Computed values

Crystal, Symmetry, Functional, Result
Nb2Ir2SnGe, Pm, r²SCAN shifted to the HSE06 gap, b-axis refractive index at 589 nm 5.52; index of refraction at 589 nm along a principal axis tilted 13° from a 5.53; index of refraction at 589 nm for light polarized 32° from the c-axis 5.55
SbSe6IF6, P2/c, r²SCAN+rVV10 shifted to the HSE06 gap, index of refraction at 589 nm along a principal axis tilted 44° from a 2.32; b-axis refractive index at 589 nm 2.55; index of refraction at 589 nm for light polarized 15° from the c-axis 3.15
LaAc2P3, Immm, r²SCAN+rVV10 shifted to the HSE06 gap, refractive index at 589 nm for light polarized along a 3.06; b-axis refractive index at 589 nm 3.04; refractive index n in the crystallographic c direction at λ = 589 nm 3.04
K3Ce3HfS8, R-3m, r²SCAN+rVV10 shifted to the HSE06 gap, refractive index at 589 nm (E ⊥ c) 2.16; refractive index n in the crystallographic c direction at λ = 589 nm 1.98
LaYCu2O4, P-3m1, r²SCAN shifted to the HSE06 gap, refractive index at 589 nm (E ⊥ c) 2.19; refractive index n in the crystallographic c direction at λ = 589 nm 2.03
CaAgMgF6, P4_2nm, r²SCAN shifted to the HSE06 gap, refractive index at 589 nm (E ⊥ c) 1.62; refractive index n in the crystallographic c direction at λ = 589 nm 1.55
SnI2O6F2, P21, r²SCAN+rVV10 shifted to the HSE06 gap, b-axis refractive index at 589 nm 1.87; index of refraction at 589 nm for light polarized 43° from the c-axis 1.93; index of refraction at 589 nm along a principal axis tilted 28° from a 2.07
Co(OH)F, R3m, r²SCAN+U+rVV10 shifted to the HSE06 gap, refractive index at 589 nm (E ⊥ c) 1.62; refractive index n in the crystallographic c direction at λ = 589 nm 1.59
Na2SrZn2S4, C2/m, r²SCAN shifted to the HSE06 gap, index of refraction at 589 nm along a principal axis tilted 18° from a 2.08; b-axis refractive index at 589 nm 2.14; index of refraction at 589 nm for light polarized 59° from the c-axis 2.18
La5MnOs3O16, P-1, r²SCAN+U shifted to the HSE06 gap, "index of refraction at 589 nm along a principal axis tilted 46° from a 2.55; n (λ = 589 nm, E at 40° to b) 2.68; index of refraction at 589 nm for light polarized 15° from the c-axis 2.91"
YScTeO6, P-31c, r²SCAN shifted to the HSE06 gap, refractive index at 589 nm (E ⊥ c) 1.94; refractive index n in the crystallographic c direction at λ = 589 nm 1.86
C22H38N2O6S2, P-1, r²SCAN+rVV10 shifted to the HSE06 gap, "n (λ = 589 nm, E at 33° to b) 1.57; index of refraction at 589 nm along a principal axis tilted 34° from a 1.76; index of refraction at 589 nm along a principal axis tilted 56° from a 1.81"
C2H12F6N2O6P2U2, P-1, r²SCAN+rVV10 shifted to the HSE06 gap, "index of refraction at 589 nm for light polarized 43° from the c-axis 1.60; n (λ = 589 nm, E at 37° to b) 1.63; index of refraction at 589 nm for light polarized 48° from the c-axis 1.66"
Na3CeCl7, Cm, r²SCAN+rVV10 shifted to the HSE06 gap, index of refraction at 589 nm along a principal axis tilted 26° from a 1.90; b-axis refractive index at 589 nm 2.06; index of refraction at 589 nm for light polarized 51° from the c-axis 2.06
Cs3Sc2NpS6, C2/m, r²SCAN+rVV10 shifted to the HSE06 gap, "refractive index at 589 nm normal to the ab plane 2.32; n (λ = 589 nm, E at 11° to b) 2.73; index of refraction at 589 nm along a principal axis tilted 11° from a 2.77"
Ag3Cd2Cl8, C2/m, r²SCAN+rVV10 shifted to the HSE06 gap, index of refraction at 589 nm along a principal axis tilted 42° from a 1.94; b-axis refractive index at 589 nm 2.11; index of refraction at 589 nm for light polarized 45° from the c-axis 2.37
Cs2Mn3Se4, Ibam, r²SCAN+rVV10 shifted to the HSE06 gap, refractive index at 589 nm for light polarized along a 2.32; b-axis refractive index at 589 nm 2.31; refractive index n in the crystallographic c direction at λ = 589 nm 2.22
Ag4ClF3, Pmmn, r²SCAN shifted to the HSE06 gap, refractive index at 589 nm for light polarized along a 2.04; b-axis refractive index at 589 nm 2.03; refractive index n in the crystallographic c direction at λ = 589 nm 2.04
Li2MnS3, C2/m, r²SCAN shifted to the HSE06 gap, index of refraction at 589 nm along a principal axis tilted 43° from a 3.02; b-axis refractive index at 589 nm 3.79; index of refraction at 589 nm for light polarized 24° from the c-axis 3.75
C2H24Co2N22O8, P-1, r²SCAN+rVV10 shifted to the HSE06 gap, "n (λ = 589 nm, E at 23° to b) 1.66; index of refraction at 589 nm along a principal axis tilted 23° from a 1.88; index of refraction at 589 nm for light polarized 28° from the c-axis 2.08"
CsHgBr3, C2/c, r²SCAN+rVV10 shifted to the HSE06 gap, b-axis refractive index at 589 nm 2.14; index of refraction at 589 nm for light polarized 20° from the c-axis 2.14; index of refraction at 589 nm along a principal axis tilted 54° from a 2.19
Sr2PbI6, C2/m, r²SCAN+rVV10 shifted to the HSE06 gap, index of refraction at 589 nm for light polarized 37° from the c-axis 2.13; index of refraction at 589 nm along a principal axis tilted 44° from a 2.16; b-axis refractive index at 589 nm 2.18
Cu2MnSiS4, I-42m, r²SCAN shifted to the HSE06 gap, refractive index at 589 nm (E ⊥ c) 2.63; refractive index n in the crystallographic c direction at λ = 589 nm 2.66
Ag2ScAsSe4, Imma, r²SCAN shifted to the HSE06 gap, refractive index at 589 nm for light polarized along a 5.72; b-axis refractive index at 589 nm 5.50; refractive index n in the crystallographic c direction at λ = 589 nm 5.48